Computed values

Crystal  Symmetry  System  Functional  Remark  Result  experimental value
AsBiW  Pmn21  -  PBE  -  density of states within about 0.2 eV of the Fermi energy 0.547 states/eV per atom  -
CN2Nb3Ta3  P3m1  -  MACE-MPA-0 (machine-learned potential)  -  enthalpy of formation -0.75 eV atom⁻¹  -
AsBrSn2  Amm2  ε = +3% along [100], all other strain components zero  rev-vdW-DF2  -  calculated E_gap 0.00 eV  -
Hf2KO6Sc  Amm2  -  r²SCAN  doubtful  CBM effective mass 2.24 m0  -
MgSe3Zn2  Imm2  -  HSE06@PBE  -  calculated Eg^dir 2.707 eV  -
Ni3Cu3Sn2  Pm  at 9 GPa  PBE  -  mean atomic volume 12.9 Å³ per atom  -
Bi2O2Se  I4/mmm  -  PET-OMAD-S (machine-learned potential)  -  arithmetic mean of the Voigt and Reuss shear moduli 30.53 GPa; Young's modulus (Voigt–Reuss–Hill average) 81.70 GPa; elastic modulus C11 181.4 GPa; elastic modulus C12 63.18 GPa; elastic modulus C13 34.91 GPa; elastic modulus C33 139.9 GPa  Young's modulus = 59.9 GPa
MoReSe4  P-6m2  P = 1.5 GPa  rev-vdW-DF2  -  density of states within about 0.2 eV of the Fermi energy 0.571 states/eV per atom  -
Ga4LaRh6Y  P6/mmm  -  WC  doubtful  density of states within about 0.4 eV of the Fermi energy 0.542 states/eV per atom  -
Li3Te4V  Pm-3m  -  PBEsol  -  density ρ 4.723 g/cm^3; mean nearest-neighbor separation 2.947 Å; lattice constant a 5.893 Å; average nearest-neighbor distance at the 6-coordinate V site 2.947 Å  -
Ag6CdLi  P4/mmm  -  PBEsol  -  density of states within about 0.2 eV of the Fermi energy 0.290 states/eV per atom  -
Bi3SbTe6  -  sheet  PBEsol  -  conduction band minimum below the vacuum level 4.42 eV  -
InN3Sc2  P-3m1  (0001) plane strained biaxially by +3%  LDA  -  lowest ω_opt(Γ) (< 0 if imaginary) 114.5 1/cm; one-third of the trace of the high-frequency dielectric tensor 9.712  -
Cl9In5  R-3c  P = 3 GPa  HSE06@PBE  -  calculated E_gap 3.25 eV  -
half-Heusler TiNiSn  F-43m  +2.25% biaxial strain in the (001) plane  PBE  -  lowest ω_opt(Γ) (< 0 if imaginary) 195.6 1/cm  -
GeSb2Te4  -  2D sheet  r²SCAN  doubtful  CBM effective mass 0.11 m0  -
SnSSe  C2/m  -  PBE+D3(BJ)  -  lowest ω_opt(Γ) (< 0 if imaginary) 61.16 1/cm  -
O9Pb3TiZr2  Pm  -  optB86b-vdW  -  CBM effective mass 0.34 m0  -
AsIMo  R3m  +1% strain applied along the [1-100] axis  r2SCAN+rVV10  -  density of states within about 0.2 eV of the Fermi energy 0.220 states/eV per atom; mean Fermi velocity ⟨vF⟩ 3.479 10⁵ m/s  -
geikielite (MgTiO3)  R-3  -  MACE-MPA-0 (machine-learned potential)  -  structural energy difference relative to the I4/mcm form -268.8 meV atom⁻¹  -
CoAgCu  P3m1  -4.5% biaxial strain in the (0001) plane  MACE-MPA-0 (machine-learned potential)  -  E(ε) − E(0) 62.40 meV atom⁻¹; average of the two in-plane principal stresses (tension taken as positive) -18.10 GPa  -
CoFeMn2  Immm  (001) plane strained biaxially by +0.8%  PBEsol  -  calculated E_gap 0.00 eV  -
AsGaInSb  Pmm2  -  PBEsol  -  enthalpy of formation -0.13 eV atom⁻¹  -
BaZrO3  P63/mmc  -  PBEsol  -  lattice constant a 5.973 Å; unit cell dimension c 14.74 Å; density ρ 6.051 g/cm^3; mean nearest-neighbor separation 2.220 Å; shortest interatomic distance involving Zr 2.028 Å  BaZrO3 (Pm-3m): density = 6.26 g/cm³ (pycnometry)
CsF2Tl  P4/mmm  -  revPBE  -  CBM effective mass 0.45 m0  -
Hg3STe2  P3m1  -  PET-OMAD-S (machine-learned potential)  -  enthalpy of formation -0.12 eV atom⁻¹  -
C5HfSi4  R3m  -  PBE  -  enthalpy of formation -0.14 eV atom⁻¹  -
MoTe4W  Cm  -  PBE+D3(BJ)  -  shortest Te–X distance (X in the first shell) 2.716 Å; maximum distance from Te to its first-shell neighbors 2.724 Å  -
epsilon-TiH2  I4/mmm  -  PBE  -  lowest ω_opt(Γ) (< 0 if imaginary) 1090 1/cm  -
In3Mg  Pm-3m  -  LDA  -  density ρ 6.674 g/cm^3; mean nearest-neighbor separation 3.189 Å; lattice constant a 4.510 Å; average nearest-neighbor distance at the 12-coordinate Mg site 3.189 Å  a = 4.6 Å (L1_2 (AuCu3 type))
Ge2SSe  Cc  -  PW91  doubtful: it includes the strain energy of another functional's geometry  energy relative to the Pmn21 ordering -1.243 meV atom⁻¹  -
Cs4HFCl2  Cmmm  -  SevenNet-0 (machine-learned potential)  -  lowest ω_opt(Γ) (< 0 if imaginary) -128.7 1/cm  -